Simulation summary

Q: What does N12-SX give for the AlAs6In5 (10-10) surface in P31m (6.4 Å thick)?
A: The CBM depth below vacuum is 3.79 eV.

Q: What does r²SCAN give for the (100) surface of AlB2N2P in I-4m2 (8.9 Å film)?
A: The CBM depth below vacuum is 3.70 eV.

Task: estimate the HSE12 result for a 2D form of ordered Zr0.5Ti0.5SeTe.
Answer: CBM depth below vacuum 4.95 eV

Q: What does PBEsol give for the (110) surface of Ba2CaRuO6 in Fm-3m (5.9 Å film) (remark: not the ground state)?
A: The CBM depth below vacuum is 3.53 eV.

Q: What does HSE06 give for the Ag2GeSTe2 (100) surface in Cmc21 (13.0 Å thick)?
A: The CBM depth below vacuum is 4.23 eV.

Task: estimate the r²SCAN result for a Te dopant on a P site in a sheet of Cl2PRh (1 in every 9 substituted) (remark: doubtful).
Answer: CBM depth below vacuum 5.63 eV

Q: What does SCAN+rVV10 give for the AlBP2 (100) surface in Pmn21 (5.2 Å thick)?
A: The CBM depth below vacuum is 4.89 eV.

Q: What does PBEsol give for the MgO3V (110) surface in Cmcm (18.6 Å thick)?
A: The CBM depth below vacuum is 3.45 eV.